Calculated properties

Task: estimate the r2SCAN+rVV10 result for orthorhombic CsGdHgS3 in Cmcm, #63.
Answer: electron band mass 0.40 mₑ